| crystal | symmetry | case | experiment | theory | result |
|---|---|---|---|---|---|
| Co3Ir7 | C2/m | - | - | DFT-r2SCAN | shear modulus 173 GPa; Young's modulus 436 GPa |
| half-Heusler ScRhTe | - | (100) slab | - | DFT-r2SCAN | surface energy per unit area 1.17 J/m2 |
| Li4SrP3 | P4/mmm | - | - | DFT-r2SCAN | volume per atom 18.0 A^3/atom |
| Li4Fe3AlO8 | R-3m | - | - | r²SCAN+U | volumetric mass density 4.10 g/cm^3; formation energy with respect to competing phases 34 meV/atom |
| ZnInAsSe | R3m | (10-14) surface | - | r²SCAN+rVV10 | surface energy per unit area 0.75 J/m2 |
| H2S5 | C2/c | - | - | a fit to the RPA's screening (on r²SCAN's bands) | reciprocal screening length 1.22 Å⁻¹ |
| AlVMoO7 | Pnma | - | - | r²SCAN+U | E_f -2.43 eV per atom |
| LaAuO2 | P63/mmc | - | - | derived from the RPA on the volume (on r²SCAN's orbitals) | density (RPA) 7.89 g/cm^3 |
| MgMnTi2O6 | R3 | - | - | r²SCANh | r2SCANh band gap 3.02 eV; r²SCANh direct–fundamental gap difference 0.03 eV |
| IrIn5 | I4/mcm | - | - | r²SCAN+rVV10 | theoretical electronic band gap 0.00 eV |
| cubic K3Sb | Fm-3m | - | K3Sb (hexagonal DO18, P63/mmc): formation enthalpy = -188 kJ/mol (298 K) | r²SCAN+rVV10 | E_f -0.55 eV per atom |
| suolunite (Ca2Si2O5(OH)2·H2O) | Fdd2 | - | - | r²SCAN+rVV10 | magnetization M 0.00 Bohr magnetons per atom |